| Formula | Space group | Method | Atomisation energy per atom calculated with diffusion QMC [eV per atom] | experiment |
|---|---|---|---|---|
| CaBe2As2 | P-3m1 | diffusion Monte Carlo on cohesion (with LDA's fixed nodes) | 3.58 | - |
| wurtzite BeO | P63mc | diffusion Monte Carlo on cohesion (with LDA's fixed nodes) | 6.10 | cohesive energy 283 kcal/mol (four-coordinate structure) |
| strontium dialuminate | C2/c, No. 15 | diffusion Monte Carlo on cohesion (with LDA's fixed nodes) | 6.34 | - |
| Al5C3N | P63/mmc, No. 194 | diffusion Monte Carlo on cohesion (with LDA's fixed nodes) | 5.53 | - |
| cadmium tin diphosphide chalcopyrite | - | diffusion Monte Carlo on cohesion (with LDA's fixed nodes) | 2.99 | - |
| Mg2Si2AsP3 | C2, No. 5 | diffusion Monte Carlo on cohesion (with LDA's fixed nodes) | 3.71 | - |
| Ba2Cs2O3 | P21/c, No. 14 | diffusion Monte Carlo on cohesion (with LDA's fixed nodes) | 3.93 | - |
| MgBa2H6 | P-3m1, No. 164 | diffusion Monte Carlo on cohesion (with LDA's fixed nodes) | 2.74 | - |
| BaBAsO5 | P3121, No. 152 | diffusion Monte Carlo on cohesion (with LDA's fixed nodes) | 5.54 | - |
| Ba2P7Br | P21/m, No. 11 | diffusion Monte Carlo on cohesion (with LDA's fixed nodes) | 3.77 | - |
| Ca4TeS3 | Pm-3m, No. 221 | diffusion Monte Carlo on cohesion (with LDA's fixed nodes) | 4.50 | - |
| ilmenite-type zinc metatitanate | R-3, No. 148 | diffusion Monte Carlo on cohesion (with LDA's fixed nodes) | 5.32 | - |
| lithium nitridoborate | P42/mnm, No. 136 | diffusion Monte Carlo on cohesion (with LDA's fixed nodes) | 4.40 | - |
| C6H3O4N2Cl | C2/c, No. 15 | diffusion Monte Carlo on cohesion (with LDA's fixed nodes) | 4.66 | - |
| NaSbI4 | C2/m, No. 12 | diffusion Monte Carlo on cohesion (with LDA's fixed nodes) | 2.22 | - |
| AlKTe2 | I4/mcm, No. 140 | diffusion Monte Carlo on cohesion (with LDA's fixed nodes) | 3.31 | - |